crystal; system; theory; remark; momentum-transport cross section for collisions at 100 eV [Å²]; momentum-transport cross section for collisions at 300 eV [Å²]; momentum-transport cross section for collisions at 1000 eV [Å²]; momentum-transport cross section for collisions at 3000 eV [Å²]
two-atom system of uncharged Rh and Hf in free space; lowest electronic state obtained, classical binary collision, repulsive part of the potential only, energy in the centre-of-mass frame; scalar-relativistic ωB97M-V; not checked against measurements; 4.67; 3.18; 1.91; 1.08